| crystal | symmetry | method | spectral width of the hyperbolic regime [eV] | mean imaginary part of the interband dielectric function from 800 to 2500 nm |
|---|---|---|---|---|
| tetragonal LaIrPdGe$_2$ | #129 | r2SCAN | 0.00 | 28 |
| GaAl11 | P6/mmm | r2SCAN | 0.00 | 124 |
| tetragonal Cr$_2$FeCo$_9$ | #123 | r2SCAN | 0.00 | 56 |
| Y3Au3Ga8 | C2/m | r2SCAN | 0.00 | 47 |
| orthorhombic ScZrCu | #69 | r2SCAN | 0.00 | 59 |
| ZnAl2 | P-3m1 | r2SCAN | 0.00 | 48 |
| Ac2AuO2 | I4/mmm | r2SCAN | 1.11 | 1.9 |
| tetragonal BaAuSnGe$_2$ | #107 | r2SCAN | 0.00 | 31 |
| monoclinic Ca$_2$MgPd$_2$ | #15 | r2SCAN | 0.00 | 34 |
| orthorhombic BaAu | #62 | r2SCAN | 0.00 | 28 |
| orthorhombic YMg$_{14}$Si | #38 | r2SCAN | 0.00 | 78 |
| orthorhombic Sc$_3$Ni$_2$Zn$_9$ | #71 | r2SCAN | 0.00 | 43 |
| trigonal Ti$_3$NbAu$_2$C$_2$ | #156 | r2SCAN | 0.00 | 49 |
| trigonal Zr$_3$TiC$_2$Sb$_2$ | #156 | r2SCAN | 0.00 | 31 |
| orthorhombic BaNiAl$_4$ | #63 | r2SCAN | 0.00 | 42 |
| tetragonal Y$_4$ZrN$_5$ | #87 | r2SCAN | 0.00 | 2.2 |
| Hf2ZrTaN | P4/mmm | r2SCAN | 0.00 | 28 |
| SrLa2In3 | P4/mmm | r2SCAN | 0.00 | 35 |
| trigonal V$_4$Mo$_2$Ru$_3$ | #164 | r2SCAN | 0.00 | 68 |
| SrPt2ZnGa | I-4m2 | r2SCAN | 0.00 | 27 |
| hexagonal Sr$_2$CaZn$_6$ | #191 | r2SCAN | 0.00 | 19 |
| monoclinic Pd$_2$AgSb$_2$ | #12 | r2SCAN | 0.00 | 45 |
| BaMg5In2 | Immm | r2SCAN | 0.00 | 27 |
| orthorhombic YNi$_4$Rh | #65 | r2SCAN | 0.00 | 48 |
| trigonal Fe$_2$Ni$_7$ | #162 | r2SCAN | 0.00 | 38 |
| tetragonal Sc$_5$Mg$_2$Cu$_2$Ag | #127 | r2SCAN | 0.00 | 31 |
| orthorhombic PtCu$_2$AuZn$_4$ | #25 | r2SCAN | 0.00 | 38 |
| rhombohedral Ca$_3$Cu$_2$In$_7$ | #166 | r2SCAN | 0.00 | 43 |
| tetragonal Y$_2$CoRh | #123 | r2SCAN | 0.00 | 45 |
| tetragonal BaRhIn$_6$ | #123 | r2SCAN | 0.00 | 34 |
| tetragonal Rh$_2$IrZn$_5$ | #139 | r2SCAN | 0.00 | 42 |
| tetragonal Ag$_2$ZnAl$_3$ | #123 | r2SCAN | 0.00 | 60 |